DFT results

Q: What does DFT (r2SCAN) give for a Zn atom (bonded to 5 O; to 4 O without the defect; 2.71 Å from the defect) at interstitial H (charge +1; as a hydroxyl; nearest metals Zn at 2.2 Å, Zn at 2.4 Å, Zn at 2.7 Å, In at 2.7 Å and In at 2.9 Å) in amorphous InGaZnO4 (remark: not checked against measurements; a learned potential made the glass; without the cell's charged background, about 0.2 eV higher per unit of positive charge; with the core hole its sign may differ)?
A: The initial-state contribution to the Zn 1s binding energy shift from the average over Zn atoms in the defect-free film is -0.01 eV and the initial-state Zn 1s core-level binding energy shift relative to the same atom in the defect-free structure is -0.05 eV.